Relaxed structures from a DFT study of Si on Ru's site at the top of the slip by [001] on (110) in RuAl (Pm-3m)

They can include metastable forms and reference structures, such as a clean host or a free molecule. Learned potentials proposed many of the starting structures, and made any amorphous part.

A guest at one site (Al60Ru59Si, net moment 1.2 μB), relaxed in r2SCAN with the slip held:
120
Lattice="0 8.4377 0 -8.9495 0 0 -1.4916 0 21.4073" pbc="T T T"
Al -4.473 0.001 1.023
Ru -8.949 2.109 1.029
Ru -5.973 2.109 1.019
Ru -2.978 2.109 1.018
Al -7.461 4.221 1.026
Al -4.473 4.218 1.023
Al -1.491 4.22 1.026
Ru -8.949 6.328 1.035
Ru -5.963 6.328 1.041
Ru -2.985 6.328 1.039
Al -7.461 8.436 1.026
Al -1.491 8.436 1.026
Al -7.459 2.109 3.135
Al -4.474 2.109 3.088
Al -1.493 2.109 3.134
Ru -8.95 4.225 3.13
Ru -5.965 4.223 3.126
Ru -2.984 4.222 3.129
Ru -8.95 8.432 3.13
Ru -5.965 8.434 3.126
Ru -2.984 8.434 3.129
Al -7.46 6.328 3.158
Al -4.473 6.328 3.169
Al -1.491 6.328 3.159
Al -7.456 0.001 5.239
Al -1.493 0 5.24
Ru -8.951 2.109 5.229
Ru -5.914 2.109 5.204
Ru -3.036 2.109 5.207
Al -7.456 4.217 5.239
Al -4.475 4.247 5.247
Al -1.493 4.218 5.24
Al -4.475 8.41 5.247
Ru -8.949 6.328 5.275
Ru -5.98 6.328 5.273
Ru -2.969 6.328 5.277
Al -7.35 2.109 7.174
Al -1.602 2.109 7.182
Ru -5.964 0.006 7.372
Ru -2.985 0.003 7.372
Ru -8.949 0.075 7.408
Al -4.473 2.109 7.423
Ru -8.949 4.144 7.408
Ru -5.964 4.213 7.372
Ru -2.985 4.215 7.372
Al -7.466 6.328 7.402
Al -4.477 6.328 7.387
Al -1.484 6.328 7.404
Si -8.945 2.109 9.116
Al -4.474 0.132 9.354
Al -4.474 4.087 9.354
Al -7.431 4.349 9.357
Al -1.518 4.346 9.357
Al -7.431 8.307 9.357
Al -1.518 8.311 9.357
Ru -6.403 2.109 9.63
Ru -2.55 2.109 9.642
Ru -8.952 6.328 9.635
Ru -5.864 6.328 9.667
Ru -3.086 6.328 9.666
Al -8.962 2.109 11.85
Ru -7.4 4.242 11.806
Ru -1.55 4.248 11.807
Ru -4.47 4.261 11.789
Ru -7.4 8.414 11.806
Ru -4.47 8.395 11.789
Ru -1.55 8.408 11.807
Al -5.939 2.109 12.025
Al -3.005 2.109 12.035
Al -8.948 6.328 12.085
Al -5.963 6.328 12.112
Al -2.989 6.328 12.113
Al -8.949 0.005 13.941
Al -8.949 4.213 13.941
Al -5.966 0.004 13.997
Al -2.982 0.005 14
Ru -7.479 2.109 13.967
Ru -4.477 2.109 14.018
Ru -1.472 2.109 13.975
Al -5.966 4.214 13.997
Al -2.982 4.213 14
Ru -7.463 6.328 14.069
Ru -4.475 6.328 14.077
Ru -1.487 6.328 14.069
Ru -7.468 0.002 16.097
Ru -4.476 0.01 16.107
Ru -1.48 0.004 16.096
Al -8.947 2.109 16.102
Al -5.987 2.109 16.108
Al -2.966 2.109 16.106
Ru -7.468 4.216 16.097
Ru -4.476 4.209 16.107
Ru -1.48 4.214 16.096
Al -8.951 6.328 16.162
Al -5.964 6.328 16.159
Al -2.984 6.328 16.162
Al -8.95 0 18.214
Al -5.97 0.003 18.209
Ru -7.462 2.109 18.226
Ru -4.474 2.109 18.222
Ru -1.492 2.109 18.224
Al -8.95 4.219 18.214
Al -5.97 4.216 18.209
Al -2.979 4.22 18.208
Ru -7.457 6.328 18.247
Ru -4.476 6.328 18.248
Ru -1.491 6.328 18.247
Al -2.979 8.437 18.208
Ru -7.457 0.001 20.326
Ru -4.474 0.001 20.324
Al -8.955 2.109 20.328
Al -5.967 2.109 20.326
Al -2.978 2.109 20.326
Ru -7.457 4.218 20.326
Ru -4.474 4.218 20.324
Ru -1.493 4.22 20.325
Al -8.947 6.328 20.346
Al -5.966 6.328 20.347
Al -2.985 6.328 20.346
Ru -1.493 8.436 20.325

A guest at one site (Al60Ru59Si, net moment 4.2 μB), relaxed in r2SCAN with the slip held:
120
Lattice="0 8.4377 0 -8.9495 0 0 -1.4916 0 21.4073" pbc="T T T"
Al -4.476 0 0.94
Al -7.471 0 0.993
Al -1.479 0 0.993
Ru -8.948 2.116 1.038
Ru -5.968 2.112 1.034
Ru -2.982 2.111 1.036
Al -7.466 4.219 1.022
Al -4.475 4.219 1.029
Al -1.485 4.219 1.023
Ru -8.948 6.321 1.038
Ru -5.968 6.326 1.034
Ru -2.982 6.327 1.036
Ru -5.92 0 3.041
Ru -3.031 0 3.041
Ru -8.95 0 3.103
Ru -5.984 4.219 3.123
Ru -2.964 4.219 3.126
Al -7.462 2.111 3.166
Al -4.475 2.139 3.163
Al -1.487 2.11 3.166
Ru -8.951 4.219 3.154
Al -7.462 6.327 3.166
Al -4.475 6.299 3.163
Al -1.487 6.327 3.166
Al -7.323 0 5.036
Al -1.626 0 5.034
Al -4.475 0 5.204
Al -7.48 4.219 5.249
Al -4.476 4.219 5.213
Ru -5.967 2.112 5.278
Ru -2.982 2.112 5.278
Al -1.47 4.219 5.251
Ru -5.967 6.325 5.278
Ru -2.982 6.326 5.278
Ru -8.949 1.983 5.38
Ru -8.949 6.455 5.38
Si -8.945 0 6.978
Ru -6.062 0 7.319
Ru -2.887 0 7.316
Ru -5.944 4.219 7.347
Ru -3.006 4.219 7.347
Al -4.477 2.092 7.393
Al -7.419 2.184 7.421
Al -1.532 2.184 7.42
Ru -8.95 4.219 7.39
Al -7.419 6.254 7.421
Al -4.477 6.346 7.393
Al -1.532 6.254 7.42
Al -7.526 0 9.288
Al -4.474 0 9.26
Al -1.42 0 9.287
Al -7.421 4.219 9.342
Al -4.474 4.219 9.323
Al -1.528 4.219 9.344
Ru -5.989 2.078 9.596
Ru -2.961 2.076 9.595
Ru -5.989 6.359 9.596
Ru -2.961 6.362 9.595
Ru -8.953 2.123 9.666
Ru -8.953 6.314 9.666
Ru -7.462 0 11.734
Ru -4.473 0 11.719
Ru -1.491 0 11.734
Ru -7.473 4.219 11.784
Ru -4.478 4.219 11.751
Ru -1.469 4.219 11.787
Al -5.971 2.112 12.047
Al -2.98 2.115 12.046
Al -5.971 6.326 12.047
Al -2.98 6.323 12.046
Al -8.95 2.112 12.081
Al -8.95 6.326 12.081
Al -8.948 0 13.97
Al -5.964 0 13.96
Al -2.986 0 13.958
Ru -7.454 2.108 14.029
Ru -4.476 2.106 14.014
Ru -1.496 2.107 14.028
Al -8.948 4.219 13.997
Al -5.96 4.219 13.972
Al -2.989 4.219 13.972
Ru -7.454 6.33 14.029
Ru -4.476 6.331 14.014
Ru -1.496 6.331 14.028
Ru -7.457 0 16.084
Ru -4.474 0 16.082
Ru -1.495 0 16.082
Al -8.948 2.11 16.135
Al -5.961 2.108 16.134
Al -2.989 2.11 16.132
Ru -7.453 4.219 16.095
Ru -4.476 4.219 16.09
Ru -1.496 4.219 16.095
Al -8.948 6.327 16.135
Al -5.961 6.329 16.134
Al -2.989 6.327 16.132
Al -8.953 0 18.182
Al -5.964 0 18.188
Al -2.982 0 18.185
Ru -7.458 2.109 18.238
Ru -4.474 2.11 18.238
Ru -1.493 2.112 18.235
Al -8.946 4.219 18.199
Al -5.965 4.219 18.202
Al -2.989 4.219 18.2
Ru -7.458 6.328 18.238
Ru -4.474 6.327 18.238
Ru -1.493 6.325 18.235
Ru -7.467 0 20.294
Ru -4.467 0 20.297
Ru -1.491 0 20.3
Al -8.953 2.112 20.341
Al -5.966 2.11 20.34
Al -2.98 2.111 20.343
Ru -7.456 4.219 20.321
Ru -4.476 4.219 20.323
Ru -1.493 4.219 20.311
Al -8.953 6.325 20.341
Al -5.966 6.328 20.34
Al -2.98 6.326 20.343

A guest at one site (Al60Ru59Si, net moment 4.9 μB), relaxed in r2SCAN with the slip held:
120
Lattice="0 8.4377 0 -8.9495 0 0 -1.4916 0 21.4073" pbc="T T T"
Al -7.466 0.001 1.029
Al -1.485 0 1.03
Ru -8.95 2.109 1.043
Ru -5.941 2.109 1.005
Ru -3.006 2.109 1.007
Al -7.466 4.218 1.029
Al -4.475 4.231 1.016
Al -1.485 4.219 1.03
Ru -5.973 6.328 1.028
Ru -2.977 6.328 1.028
Al -4.475 8.426 1.016
Ru -8.948 6.328 1.063
Ru -5.967 0.006 3.121
Ru -2.983 0.007 3.123
Al -7.4 2.109 3.066
Al -1.548 2.109 3.073
Ru -5.967 4.213 3.121
Ru -2.983 4.212 3.123
Al -4.473 6.328 3.126
Ru -8.95 0.053 3.188
Al -4.476 2.109 3.17
Ru -8.95 4.166 3.188
Al -7.452 6.328 3.157
Al -1.498 6.328 3.157
Al -4.477 0.049 5.225
Al -4.477 4.17 5.225
Al -7.384 4.324 5.219
Al -1.566 4.317 5.219
Al -7.384 8.333 5.219
Al -1.566 8.34 5.219
Ru -6.086 2.11 5.273
Ru -2.881 2.11 5.274
Ru -8.951 6.328 5.263
Ru -5.908 6.328 5.267
Ru -3.041 6.328 5.269
Si -8.924 2.11 5.394
Ru -8.948 0.12 7.244
Ru -8.948 4.099 7.244
Ru -5.967 4.221 7.343
Ru -2.982 4.221 7.341
Ru -5.967 8.435 7.343
Ru -2.982 8.435 7.341
Al -4.476 2.109 7.37
Al -7.473 6.328 7.366
Al -4.477 6.328 7.416
Al -1.477 6.328 7.365
Al -7.35 2.109 7.532
Al -1.597 2.109 7.523
Al -1.478 0 9.294
Al -7.47 4.22 9.296
Al -4.473 4.236 9.314
Al -1.478 4.219 9.294
Al -7.47 8.436 9.296
Al -4.473 8.42 9.314
Ru -8.951 2.109 9.606
Ru -5.923 2.109 9.649
Ru -3.023 2.109 9.646
Ru -8.957 6.328 9.584
Ru -5.986 6.328 9.608
Ru -2.964 6.328 9.606
Ru -7.457 0.001 11.746
Ru -1.488 0 11.744
Ru -7.457 4.218 11.746
Ru -1.488 4.219 11.744
Ru -4.476 0.006 11.754
Ru -4.476 4.213 11.754
Al -8.949 6.328 12.039
Al -2.988 6.328 12.049
Al -8.949 2.11 12.054
Al -5.972 2.11 12.077
Al -2.982 2.11 12.074
Al -5.964 6.328 12.051
Ru -7.462 2.109 14.029
Ru -4.475 2.109 14.033
Ru -1.488 2.109 14.026
Al -8.948 4.221 13.973
Al -5.967 4.22 13.979
Al -2.982 4.22 13.976
Ru -7.46 6.328 14.015
Ru -4.476 6.328 14.021
Ru -1.491 6.328 14.014
Al -8.948 8.435 13.973
Al -5.967 8.436 13.979
Al -2.982 8.436 13.976
Ru -4.475 -0.001 16.096
Al -8.951 2.109 16.134
Al -5.968 2.109 16.138
Al -2.979 2.109 16.133
Ru -7.459 4.22 16.095
Ru -4.475 4.219 16.096
Ru -1.491 4.221 16.092
Al -8.949 6.328 16.128
Al -5.967 6.328 16.133
Al -2.983 6.328 16.129
Ru -7.459 8.436 16.095
Ru -1.491 8.435 16.092
Al -5.967 0.001 18.203
Ru -7.463 2.109 18.235
Ru -4.468 2.109 18.235
Ru -1.492 2.109 18.238
Al -8.954 4.22 18.204
Al -5.967 4.218 18.203
Al -2.979 4.22 18.204
Ru -7.46 6.328 18.24
Ru -4.474 6.328 18.241
Ru -1.493 6.328 18.234
Al -8.954 8.436 18.204
Al -2.979 8.436 18.204
Al -8.958 2.109 20.341
Al -5.965 2.109 20.313
Al -2.975 2.109 20.341
Ru -7.46 4.22 20.319
Ru -4.473 4.22 20.319
Ru -1.492 4.224 20.325
Al -8.96 6.328 20.349
Al -5.966 6.328 20.341
Ru -7.46 8.436 20.319
Ru -4.473 8.436 20.319
Ru -1.492 8.432 20.325
Al -2.972 6.328 20.35

A guest at one site (Al60Ru59Si, net moment 5 μB), relaxed in r2SCAN with the slip held:
120
Lattice="0 8.4377 0 -8.9495 0 0 -1.4916 0 21.4073" pbc="T T T"
Al -7.377 0 0.901
Al -1.574 0 0.9
Al -4.474 0 1.03
Ru -5.966 2.108 1.038
Ru -2.983 2.108 1.038
Al -7.472 4.219 1.033
Al -4.475 4.219 0.978
Al -1.479 4.219 1.033
Ru -5.966 6.329 1.038
Ru -2.983 6.329 1.038
Ru -8.949 2.015 1.131
Ru -8.949 6.422 1.131
Si -8.959 0 3.053
Ru -6.074 0 3.119
Ru -2.867 0 3.123
Ru -8.949 4.219 3.138
Ru -5.903 4.219 3.117
Ru -3.049 4.219 3.119
Al -4.473 2.057 3.158
Al -7.387 2.21 3.162
Al -1.563 2.213 3.162
Al -7.387 6.227 3.162
Al -1.563 6.224 3.162
Al -4.473 6.381 3.158
Al -4.474 0 5.218
Ru -8.949 2.049 5.201
Al -7.449 4.219 5.223
Al -1.499 4.219 5.222
Ru -8.949 6.388 5.201
Al -7.397 0 5.318
Al -1.552 0 5.323
Ru -5.966 2.103 5.266
Ru -2.983 2.104 5.268
Al -4.477 4.219 5.258
Ru -5.966 6.335 5.266
Ru -2.983 6.333 5.268
Ru -8.948 0 7.34
Ru -8.949 4.219 7.311
Ru -5.971 4.219 7.347
Ru -2.977 4.219 7.345
Ru -5.947 0 7.37
Ru -3.002 0 7.37
Al -7.46 2.109 7.373
Al -4.477 2.117 7.391
Al -1.49 2.108 7.373
Al -7.46 6.329 7.373
Al -4.477 6.321 7.391
Al -1.49 6.329 7.373
Al -7.461 0 9.311
Al -4.474 0 9.34
Al -1.487 0 9.309
Al -7.464 4.219 9.297
Al -4.473 4.219 9.308
Al -1.484 4.219 9.295
Ru -8.953 2.116 9.602
Ru -5.97 2.112 9.62
Ru -2.979 2.113 9.618
Ru -8.953 6.322 9.602
Ru -5.97 6.325 9.62
Ru -2.979 6.325 9.618
Ru -7.451 0 11.75
Ru -1.489 0 11.746
Ru -7.455 4.219 11.741
Ru -1.492 4.219 11.737
Ru -4.477 0 11.77
Ru -4.478 4.219 11.75
Al -8.95 2.11 12.051
Al -5.968 2.111 12.06
Al -2.984 2.11 12.058
Al -8.95 6.327 12.051
Al -5.968 6.327 12.06
Al -2.984 6.327 12.058
Al -8.951 0 13.966
Al -5.967 0 13.978
Al -2.978 0 13.972
Ru -7.461 2.111 14.025
Ru -4.475 2.11 14.027
Ru -1.491 2.113 14.023
Al -8.947 4.219 13.967
Al -5.966 4.219 13.976
Al -2.985 4.219 13.97
Ru -7.461 6.326 14.025
Ru -4.475 6.327 14.027
Ru -1.491 6.325 14.023
Ru -7.464 0 16.085
Ru -4.47 0 16.087
Ru -1.49 0 16.088
Al -8.953 2.111 16.137
Al -5.966 2.109 16.135
Al -2.98 2.11 16.137
Ru -7.458 4.219 16.094
Ru -4.475 4.219 16.096
Ru -1.492 4.219 16.084
Al -8.953 6.326 16.137
Al -5.966 6.328 16.135
Al -2.98 6.327 16.137
Al -8.959 0 18.195
Al -5.966 0 18.161
Al -2.974 0 18.194
Ru -7.46 2.111 18.241
Ru -4.472 2.112 18.242
Ru -1.492 2.115 18.243
Al -8.962 4.219 18.204
Al -5.966 4.219 18.206
Al -2.971 4.219 18.206
Ru -7.46 6.326 18.241
Ru -4.472 6.326 18.242
Ru -1.492 6.323 18.243
Ru -7.427 0 20.276
Ru -4.507 0 20.276
Ru -1.492 0 20.316
Al -5.966 2.128 20.343
Ru -7.476 4.219 20.311
Ru -4.459 4.219 20.312
Ru -1.491 4.219 20.348
Al -5.966 6.309 20.343
Al -8.962 2.107 20.357
Al -2.971 2.108 20.357
Al -8.962 6.33 20.357
Al -2.971 6.329 20.357

A guest at one site (Al60Ru59Si, net moment 4.7 μB), relaxed in r2SCAN with the slip held:
120
Lattice="0 8.4377 0 -8.9495 0 0 -1.4916 0 21.4073" pbc="T T T"
Al -4.473 0.05 1.015
Ru -6.067 2.11 1.035
Ru -2.862 2.11 1.036
Al -4.473 4.169 1.015
Al -7.393 4.316 1.013
Al -1.557 4.324 1.014
Ru -8.947 6.328 1.03
Ru -5.907 6.328 1.035
Ru -3.043 6.328 1.034
Al -7.393 8.34 1.013
Al -1.558 8.333 1.014
Si -8.97 2.109 1.069
Ru -8.95 0.092 3.038
Ru -8.95 4.127 3.038
Ru -5.966 0.002 3.117
Ru -2.983 0.001 3.12
Al -4.473 2.109 3.142
Ru -5.966 4.217 3.117
Ru -2.983 4.217 3.12
Al -7.471 6.328 3.141
Al -1.478 6.328 3.141
Al -4.474 6.328 3.187
Al -7.382 2.109 3.262
Al -1.57 2.109 3.272
Al -7.466 0.002 5.213
Al -1.482 0.002 5.213
Al -7.466 4.216 5.213
Al -4.476 4.238 5.224
Al -1.482 4.216 5.213
Ru -8.948 6.328 5.236
Al -4.476 8.419 5.224
Ru -8.948 2.109 5.264
Ru -5.935 2.109 5.301
Ru -3.017 2.109 5.306
Ru -5.981 6.328 5.268
Ru -2.968 6.328 5.269
Ru -8.948 4.227 7.332
Ru -5.967 4.221 7.336
Ru -2.982 4.22 7.333
Ru -8.948 8.429 7.332
Ru -5.967 8.436 7.335
Ru -2.982 8.436 7.333
Al -7.467 2.109 7.385
Al -4.479 2.109 7.426
Al -1.483 2.109 7.385
Al -7.465 6.328 7.377
Al -4.477 6.328 7.38
Al -1.484 6.328 7.375
Al -1.489 0 9.299
Al -7.459 4.221 9.301
Al -4.473 4.221 9.303
Al -1.489 4.219 9.299
Al -7.459 8.436 9.301
Al -4.473 8.436 9.303
Ru -8.951 2.109 9.604
Ru -5.974 2.109 9.615
Ru -2.977 2.109 9.613
Ru -8.954 6.328 9.611
Ru -5.967 6.328 9.613
Ru -2.98 6.328 9.608
Ru -7.455 0 11.745
Ru -4.475 0 11.746
Ru -7.455 4.219 11.745
Ru -4.475 4.219 11.746
Ru -1.491 4.221 11.741
Ru -1.491 8.435 11.741
Al -8.954 2.109 12.047
Al -5.967 2.109 12.054
Al -2.981 2.109 12.051
Al -8.949 6.328 12.053
Al -5.968 6.328 12.055
Al -2.986 6.328 12.051
Al -8.953 -0.001 13.971
Al -5.965 0.001 13.972
Al -2.98 0 13.972
Ru -7.463 2.109 14.015
Ru -4.472 2.109 14.014
Ru -1.491 2.109 14.018
Al -8.953 4.219 13.971
Al -5.965 4.218 13.972
Al -2.98 4.219 13.972
Ru -7.459 6.328 14.024
Ru -4.476 6.328 14.022
Ru -1.493 6.328 14.016
Al -8.956 2.109 16.127
Al -5.965 2.109 16.097
Al -2.977 2.109 16.125
Ru -7.46 4.22 16.089
Ru -4.473 4.221 16.091
Ru -1.492 4.223 16.093
Al -8.96 6.328 16.137
Al -5.965 6.328 16.134
Al -2.973 6.328 16.136
Ru -7.46 8.436 16.089
Ru -4.473 8.436 16.091
Ru -1.492 8.434 16.093
Al -8.96 0.001 18.21
Al -2.973 0.001 18.21
Ru -7.43 2.109 18.201
Ru -4.503 2.109 18.201
Ru -1.491 2.109 18.232
Al -8.96 4.218 18.21
Al -5.967 4.234 18.198
Al -2.973 4.218 18.21
Ru -7.469 6.328 18.228
Ru -4.465 6.328 18.229
Al -5.967 8.422 18.198
Ru -1.492 6.328 18.253
Al -8.89 2.109 20.243
Al -3.044 2.109 20.236
Ru -7.459 0.005 20.318
Ru -4.474 0.004 20.318
Ru -7.459 4.214 20.318
Ru -4.474 4.215 20.318
Al -8.956 6.328 20.341
Al -5.967 6.328 20.307
Al -2.976 6.328 20.342
Ru -1.492 0.069 20.39
Al -5.964 2.109 20.353
Ru -1.492 4.15 20.39
